Simulation summary

LDA predicts that AuTi₃N in Pm3̄m (+3% biaxial strain in the (001) plane, other dimensions held) has a density of states within about 0.2 eV of the Fermi level of 1.143 states/eV per atom and a largest spin moment on one atom of 0.000 μB.

rVV10 gives NbV₃C₂N₂ in Pmm2 a density of states within about 0.2 eV of the Fermi level of 0.669 states/eV per atom, a spin polarisation near the Fermi level of 7.96 % and a largest spin moment on one atom of 0.259 μB.